Simulation summary

Iridium at the zinc position in GaInZnO₄ (space group #160) (ordered structure, charge state +3, phonon-carrier scattering neglected, directionally averaged) was studied in r2SCAN + T-matrix and Boltzmann transport (remark: this method missed its lab check on dopants that give free carriers; the defect's scattering is probably a little low; the real, disordered material conducts heat much less well), where its concentration of defects at which the phonon thermal conductivity at 300 K falls by 10% equals 1.4e+19 cm^-3 and its concentration of defects at which the phonon thermal conductivity at 300 K falls by 50% equals 3.1e+20 cm^-3.

Within PBEsol (partly with r2SCAN force constants) + T-matrix and Boltzmann transport, oxygen at the tellurium position in ZnTe (space group #216) (charge q = 0, with off-site relaxation of O) (remark: the same calculation in r2SCAN missed its lab check) is found to have a concentration of defects at which the phonon thermal conductivity at 300 K falls by 10% of 1.6e+18 cm^-3 and a concentration of defects at which the phonon thermal conductivity at 300 K falls by 50% of 3.6e+19 cm^-3.